compound  case  method  remark  static sublimation energy (no vibrations) [kJ/mol]  sublimation enthalpy at 298 K [kJ/mol]  D4 dispersion part of the static sublimation energy [kJ/mol]
the sublimation Ga2(dmae)2(Me)4(s) → Ga2(dmae)2(Me)4(g)  molecular crystal, space group Pna21, hypothetical packing copied from the In analogue  PBE0-D4//rev-vdW-DF2  the same calculation in rev-vdW-DF2 missed its lab check on differences between like compounds  105.9  101.4  113.4